KCN7 (P21/c) by r²SCAN => ε_inf 2.46, ionic dielectric constant 1.86, refr. index 1.57, refractive index anisotropy (Δn) 0.390, normal-incidence reflectance below the band gap 0.049, electronic part of the polarisability (α_el) 10.4 Å³ per formula unit
TaIrSe4 (Cm) by r2SCAN and r2SCAN+rVV10 => ε_inf 13.1, ionic dielectric constant 4.89, refr. index 3.62, refractive index anisotropy (Δn) 1.571, normal-incidence reflectance below the band gap 0.322, electronic part of the polarisability (α_el) 25.3 Å³ per formula unit
C2AS (P21) by r²SCAN => ε_inf 2.83, ionic dielectric constant 6.54, refr. index 1.68, refractive index anisotropy (Δn) 0.009, normal-incidence reflectance below the band gap 0.065, electronic part of the polarisability (α_el) 13.5 Å³ per formula unit; vs experimental value: Ca2Al2SiO7 (gehlenite, P-421m): refractive index 1.669 (at 589 nm), size of the birefringence 0.011 (at 589 nm, approximate value)
sodium tetraphenylborate (I-42m) by r2SCAN and r2SCAN+rVV10 (remark: has imaginary modes) => ε_inf 2.79, ionic dielectric constant 0.74, refr. index 1.67, refractive index anisotropy (Δn) 0.065, normal-incidence reflectance below the band gap 0.063, electronic part of the polarisability (α_el) 40.9 Å³ per formula unit
wurtz-stannite AgCd2GaS4 by r²SCAN => ε_inf 5.72, ionic dielectric constant 3.24, refr. index 2.39, refractive index anisotropy (Δn) 0.033, normal-incidence reflectance below the band gap 0.168, electronic part of the polarisability (α_el) 27.4 Å³ per formula unit
Mg2SnVO6 (P1) by HSE06 => ε_inf 4.25, refr. index 2.06, refractive index anisotropy (Δn) 0.054, normal-incidence reflectance below the band gap 0.120, electronic part of the polarisability (α_el) 13.0 Å³ per formula unit
Ag2MgSnTe4 (I-4) by r2SCAN and r2SCAN+rVV10 => ε_inf 9.39, ionic dielectric constant 1.93, refr. index 3.06, refractive index anisotropy (Δn) 0.025, normal-incidence reflectance below the band gap 0.258, electronic part of the polarisability (α_el) 46.5 Å³ per formula unit
Na2CrF4 (P21/c) by HSE06 => ε_inf 2.02, refr. index 1.42, refractive index anisotropy (Δn) 0.036, normal-incidence reflectance below the band gap 0.030, electronic part of the polarisability (α_el) 5.38 Å³ per formula unit